First-principles data

Formula  Space group  Case  Method  Remark  γ$_{surf}$ [J/m²]
Zr2CuSi4  Cmcm  (041) surface  r2SCAN+rVV10  -  1.97
BeGeAsP  #9  (110) slab  r2SCAN+rVV10  -  1.22
Fe$_2$CoB$_2$  #127  (301) slab  r2SCAN  -  2.83
AgHg2AlTe4  I-4  (105) surface  r2SCAN  perhaps lowered by a distortion  0.27
karrooite (MgTi2O5)  Cmcm  (110) surface  r2SCAN  -  0.88
InBi  #225  (100) slab  r2SCAN+rVV10  -  0.46
AgZnGaSe$_3$  #8  (001) slab  r2SCAN  -  0.42
BaSi$_6$N$_8$  #44  (310) slab  r2SCAN+rVV10  -  2.42
Au$_4$Pb$_3$  #63  (001) slab  r2SCAN  -  0.59
In$_5$SnAs$_3$Te  #1  (110) slab  r2SCAN+rVV10  -  0.71
Mn$_8$Rh  #139  (001) slab  r2SCAN  -  1.78
Hf$_3$O  #167  (0001) slab  r2SCAN  -  2.02